Computed values

Crystal & Case & Method & Remark & Result \\
\hline
hydrogen interstitial defect in amorphous In-Ga-Zn oxide of metal composition In:Ga:Zn = 1:2:1 & 171-atom supercell, sample 1 & HSE06 (relaxed in HSE06) & a learned potential made the glass; the activation energy is too high, to judge by measurements & activation energy for long-range migration out of the deepest trap site, charge +1 1.36 eV \\
dehydrated a-SiO$_{2}$ surface carrying free OH groups (1.4 per nm²) alongside strained, exposed Si atoms & S atom (bonded to 3 O and C) of intact adsorbed MeSO3H, surface coverage 0.69 nm⁻² & r2SCAN on r2SCAN+rVV10 geometries & one small patch, and a learned potential made the glass; the surface is metastable, as it has a lower form; at best metastable, as a reacted form is lower & S Bader charge (ground state) 3.11 e; Bader atomic charge q(S) in the core-hole final state, hole charge counted 2.27 e; Bader electrons gained by the adsorbate upon core-hole creation (overestimates the charge transfer) 0.13 \\
NiSi$_{2}$ (nickel disilicide) & densely packed step exposing a triangular microfacet (step B) on the (111) facet, fluorite structure, unreconstructed, terrace ending in a whole Si-Ni-Si layer, one layer high, from the vicinal (110) surface with terraces 4.4 Å wide, second lowest-energy edge termination in PBEsol at midway chemical potentials, whose least coordinated atom is Ni with 4 neighbours, with 1 fewer Si atom per period than the crystal and its terraces would have & RPBE on rescaled PBEsol geometries & rough, as it depends on the slab's thickness; such dipoles came out smaller than the few measured ones & step-edge dipole p$_{step}$ per unit cell along the step (positive if the work function drops) 0.018 D \\
zinc-blende Ge$_{0.5}$Si$_{0.5}$ & Ag interstitial, atoms exchanged with reservoirs of the pure elements & hybrid DFT (HSE06) & a lower state may be missing; not checked against measurements & defect formation energy at mid-gap 2.42 eV; q minimizing the formation energy E$_{f}$(q) at E$_{F}$ = E$_{g}$/2 above the VBM 1 e; E$_{f}$(q = +1, E$_{F}$ = E$_{VBM}$) 1.88 eV; E$_{f}$(q = 0, E$_{F}$ = E$_{VBM}$) 2.94 eV \\